Calculated properties

EAM (force field) gives Al2PtTi in P4/mmm, tetragonal (remark: doubtful: it relaxed to a cell whose proportions differ from the given one's by over 8%; without LO-TO splitting) a highest phonon wavenumber at q = 0 (without LO–TO splitting) of 302 cm^-1.

HSE12s gives Mg5Y in Cmmm, orthorhombic a density of states within about 0.2 eV of the Fermi energy of 0.482 states/eV per atom.

r²SCAN0 predicts that KAuI2 (potassium diiodoaurate) in P63/mmc, hexagonal has a calculated E_g (direct) of 5.065 eV.

r²SCAN+SOC predicts that Ga3PtTa2 in R-3m, rhombohedral has an average volume per atom of 15 A^3/atom.